InSn (space group P4/mmm), external pressure of 4 GPa
functional: r²SCAN
density of states within about 0.2 eV of the Fermi level: 0.462 states/eV per atom
mean Fermi velocity: 12.68 10⁵ m/s

Sn$_{3}$C (space group R-3m)
functional: LDA
density of states within about 0.2 eV of the Fermi level: 0.369 states/eV per atom

Ti$_{4}$Al$_{3}$ (space group I4/mmm), lattice parameters set to V$_{4}$Al$_{3}$ values
functional: rSCAN
density of states within about 0.2 eV of the Fermi level: 1.085 states/eV per atom

copper germanium telluride (space group Imm2), biaxial ε$_{∥}$ = -1%, (010) plane
functional: PBEsol+D3(BJ)
density of states within about 0.2 eV of the Fermi level: 0.179 states/eV per atom

Pd2AgSn (space group P4/mmm), on the lattice of Au2AgSn
functional: HSE
density of states within about 0.2 eV of the Fermi level: 0.347 states/eV per atom

IrRu3 (space group Pm-3m)
functional: r²SCAN
density of states within about 0.2 eV of the Fermi level: 0.919 states/eV per atom
mean Fermi velocity: 6.450 10⁵ m/s
Drude plasma energy (mean over directions): 9.735 eV
resistivity times mean free path, ρλ (mean over directions): 4.256 10⁻¹⁶ Ω m²

Au$_{5}$Ag (space group Cmmm), uniaxial strain ∥ [010]: +0.5%
functional: GGA-PBEsol
density of states within about 0.2 eV of the Fermi level: 0.276 states/eV per atom
energy relative to the unstrained cell: 0.035 meV/atom
uniaxial stress, positive in tension: 0.326 GPa

Ti$_{5}$Cr (space group P4/mmm)
functional: mBEEF
density of states within about 0.2 eV of the Fermi level: 1.679 states/eV per atom